Computed values

When the (111) facet of monoclinic Hf0.5Zr0.5O2 (space group P21/c) (with water at a chemical potential of -1.0 eV from a free molecule's energy at 0 K, lowest termination found) is calculated with r²SCAN+rVV10 (remark: not checked against measurements), the water coverage is 6.1 H2O per nm².
We ran r²SCAN+rVV10 on Pca2_1-phase ZrO2(010) (polar axis c, with water at a chemical potential of -1.0 eV from a free molecule's energy at 0 K, lowest termination found) (remark: not checked against measurements) and found that its water coverage is 7.5 H2O per nm².